Simulation summary

La3SnTe2 (Immm, orthorhombic) | PBEsol + spin-orbit coupling | ħω_ph at 50% of cumulative ρ(77 K): 13 meV
beta-MoSi2 (P6222), holes | HSE06 + spin-orbit coupling | maximum S²σ/τ at 300 K: 8.7 ×10¹⁰ W/(m K² s) | maximum S²σ/τ at 600 K: 25 ×10¹⁰ W/(m K² s) | maximum S²σ/τ at 900 K: 49 ×10¹⁰ W/(m K² s)
SnHPO3 (Cc) | r²SCAN+rVV10 (remark: without LO-TO splitting) | highest optical phonon frequency at Γ: 2451 cm^-1
Sr2ZnSb2 (Cmc21, orthorhombic) | r²SCAN+rVV10 and r²SCAN | ⟨ħω_LO⟩: 20 meV
AgCrZrS4 (P2/m, monoclinic), T = 300 K | r²SCAN | phonon frequency below which 50% of the heat is carried: 118 cm^-1 | phonon frequency below which 90% of the heat is carried: 253 cm^-1
half-Heusler TaFeSb | r²SCAN | electron–LO-phonon coupling constant αe: 0.240 | conduction-band polaron binding energy: 10 meV | polaron effective mass m*p (electron): 0.37 mₑ | hole Fröhlich parameter αh: 0.388 | polaron binding energy Ep (holes): 17 meV | polaronic hole mass: 1.1 mₑ
type-II clathrate silicon, T = 600 K | r²SCAN | lattice component of thermal conductivity (κl): 26 W/(m·K) | lattice thermal conductivity κ_pure of isotopically pure material: 26 W/(m·K) | lattice contribution to the thermal conductivity with 100 nm grains: 8.0 W/(m·K) | lattice thermal diffusivity: 15 mm²/s | CV: 1.68 MJ/(m³ K) | anharmonic linewidth/frequency (heat-capacity-weighted, %): 0.66
Na2MgSn (P63/mmc), at 300 K | r²SCAN | third-order force as a percentage of the second-order force for classical thermal displacements: 23 | % of heat-carrying phonon scattering from 4ph processes: 10 | tunnelling contribution as a percentage of thermal conductivity: 7
Hf3N4 (R-3m) | r²SCAN | optical dielectric constant: 8.78 | phonon contribution to the static permittivity: 53.3 | refractive index: 2.96 | birefringence Δn: 0.207 | sub-bandgap reflectance: 0.245 | electronic polarizability: 14.5 Å³ per formula unit
BiMnSe3 (P21/m), at 300 K | r²SCAN+rVV10 | median speed of heat-carrying phonons along the lowest-κ direction: 0.85 km s⁻¹ | median τ of heat-carrying phonons along the direction of lowest κ: 6.5 ps
Ti2Pt2InBi (I-42d, tetragonal) | r²SCAN | 298 K rms displacement ⟨u_c²⟩^(1/2) of bismuth atoms: 0.075 Å | rms thermal displacement of Bi atoms normal to the c axis at 298 K: 0.073 Å
Sr4OF6 (P42/nmc, tetragonal) | r²SCAN | 298 K rms displacement ⟨u_c²⟩^(1/2) of strontium atoms: 0.087 Å | rms thermal displacement of Sr atoms normal to the c axis at 298 K: 0.087 Å | 298 K rms displacement ⟨u_c²⟩^(1/2) of oxygen atoms: 0.103 Å | rms thermal displacement of O atoms normal to the c axis at 298 K: 0.089 Å | 298 K rms displacement ⟨u_c²⟩^(1/2) of fluorine atoms: 0.104 Å | rms thermal displacement of F atoms normal to the c axis at 298 K: 0.108 Å